Calculated properties

- Ru interstitial in a-HfAl2O5, charge state +4, EF at midgap, averaged over the lowest-energy site of each cell: r²SCAN (remark: not checked against measurements; a learned potential made the glass; the glass settled further in some cells) solution energy (against bulk Ru) 5.34 eV, solution energy (against a free Ru atom) -0.93 eV
- non-crystalline SiO2, one Kr atom, deepest energy well in a single cell, centered 3.05 Å from the closest atom of the undisturbed matrix, with a closest contact of 3.13 Å between Kr and O: PBE0-D3(BJ) on r2SCAN+rVV10 geometries (remark: not checked against measurements; a learned potential made the glass) solution energy (from the free gas, negative if bound) -0.15 eV
- Na interstitial in a-Si4O5N2, charge state +1, EF at midgap, averaged over the lowest-energy site of each cell: DD-PBE0 on r2SCAN geometries (remark: not checked against measurements; a learned potential made the glass) solution energy (against a free Na atom) -2.66 eV
- phosphosilicate glass (PSG) with P:Si = 1:8 (Si32P4O74 model), one NH3 molecule, deepest energy well in a single cell, centered 2.25 Å from the closest atom of the undisturbed matrix, with a closest contact of 1.98 Å between N and Si: r2SCAN+rVV10 (remark: not checked against measurements; the glass is a bond-switching model) solution energy (from the free gas, negative if bound) -0.93 eV, zero-point correction to the solution energy 0.17 eV